DFT results

The (100) surface of CuSn2 (Pnma) (10.7 Å film) was studied in PET-OMAD-S (machine-learned potential), where its surface energy equals 0.63 J/m². MnCr2 (10-11) (P-3m1, no. 164) (9.9-Å-thick slab) was studied in r²SCAN, where its surface energy equals 3.72 J/m². SnAgSc (11-20) (P-6m2, no. 187) (4.7-Å-thick slab) was studied in WC (remark: doubtful: it includes the strain energy of another functional's geometry), where its surface energy equals 1.14 J/m². Al3Ga2PAs4 (11-20) (R3m, no. 160) (8.0-Å-thick slab) was studied in PET-MAD-S 1.6 (machine-learned potential), where its surface energy equals 0.79 J/m². Within EAM (force field), the (100) surface of Au2Ag (Cmcm) (6.1 Å film) is found to have a surface energy of 1.02 J/m². Within SevenNet-l3i5 (machine-learned potential), AlB2 (10-11) (P6/mmm, no. 191) (10.2-Å-thick slab) is found to have a surface energy of 1.31 J/m². Within GGA-PBEsol, ScYN2 (110) (I41/amd, no. 141) (6.6-Å-thick slab) is found to have a surface energy of 2.19 J/m². Within r²SCAN+SOC, Ga2AuBa (001) (Cmcm, no. 63) (3.6-Å-thick slab) (remark: doubtful: it includes the strain energy of another functional's geometry) is found to have a surface energy of 0.83 J/m². Al3Ga3Zn2 (010) (Immm, no. 71) (9.9-Å-thick slab) was studied in optB88-vdW (remark: doubtful: it includes the strain energy of another functional's geometry), where its surface energy equals 0.59 J/m². Within HSE, the (100) surface of Pt2NiCu3 (C2/m) (11.7 Å film) (remark: doubtful: it includes the strain energy of another functional's geometry) is found to have a surface energy of 1.89 J/m². Within r²SCAN+D3(BJ)-ATM, ScYO3 (10-11) (R-3, no. 148) (13.6-Å-thick slab) is found to have a surface energy of 1.99 J/m². Zr2N (001) (I41/amd, no. 141) (7.1-Å-thick slab) was studied in GGA-PBEsol, where its surface energy equals 1.91 J/m². Within r²SCAN+rVV10, the (11-20) surface of CoRhF6 (R-3) (9.9 Å film) (remark: doubtful: the reference from which the result counts may be unsound) is found to have a surface energy of 0.98 J/m². In2Mg6N (111) (Fm-3m, no. 225) (10.2-Å-thick slab) was studied in HSEsol (remark: doubtful: it includes the strain energy of another functional's geometry), where its surface energy equals 0.67 J/m². Ga2ZnAu2 (0001) (P-3m1, no. 164) (5.3-Å-thick slab) was studied in GGA-PBEsol, where its surface energy equals 0.63 J/m². InAu2Pd (100) (I-4m2, no. 119) (6.2-Å-thick slab) was studied in PET-OMAD-S (machine-learned potential), where its surface energy equals 1.17 J/m².